Computed values

Compound & Symmetry & System & Functional & Result \\
\hline
SnPbZrTiO6 & No. 44 & -1.2% biaxial strain parallel to (001) & r²SCAN & computed minimum direct band gap 2.657 eV \\
ordered Ta0.375Nb0.625N & No. 6 & 8 GPa & GGA-PBEsol & cell length a 5.075 Å; unit-cell parameter b 5.489 Å; lattice constant c 5.868 Å; crystal density 11.37 g/cc; average nearest-neighbour interatomic distance 2.170 Å; minimum first-shell distance around N 2.164 Å \\